[ωB97M-V/SMD//B3LYP-D4] Si–H bond breaking in the silicon cluster model Si(SiH3)F2–H by the HF2⁻ anion and NH4⁺ cation in aqueous solution, 1 M pre-complexed etchant, +3 explicit H2O, associative route (remark: this method missed its lab check): overall free-energy barrier ΔG‡ (25 °C, largest climb from the reactants or any earlier minimum) = 37.6 kJ mol⁻¹, log10(k_Eyring/s⁻¹) per bond at 25 °C with 1 mol/L pre-associated etchant = 6.2
[RPBE//rev-vdW-DF2] SiH(CH3)3* → SiH(CH3)2* + CH3* over Mo(110) precovered with acetylacetonate at 2.3 nm⁻², 1.75 nm² cell, acac: acetylacetonate (remark: the layer has a lower arrangement that the search missed; only an estimate, as no saddle converged; further bonds break past the saddle): E_a,app (from the gas-phase reactant) = 2.63 eV
[r2SCAN+rVV10] amorphous SiO2 with a surface OH density of 4.1 nm⁻², reaction O-H* + O-GeMe3* → (O)2GeMe2* + CH4 (later ligand exchange; following O-H* + GeMe4 → O-GeMe3* + CH4; the grafted Ge is bonded to one O of the surface), simulation box cross-sectional area: 1.45 nm2 (remark: one patch of a glass that a learned potential made; so low a frequency is only rough): TS imaginary frequency (lower bound) = 170 cm⁻¹
[rev-vdW-DF2] hydroxylated monoclinic HfO2(-111), with 2.3 terminal OH and 2.3 bridging OH per nm², band of the Hf-O stretch of OH bonded to two Hf (mixed with the bend of OH bonded to two Hf; antisymmetric Hf-O stretch of O bonded to four Hf; the higher in wavenumber of 2 such; one mode per cell) at the reacting site after the step O-HfCl3* + H2O → O-HfCl2(OH)* + HCl (earlier: HfCl4 binds at O-H and loses Cl as HCl), 1.3 nm² cell (remark: not checked against measurements; the product may have lower forms): IR intensity per cell with the field normal to the surface = 3.3 km/mol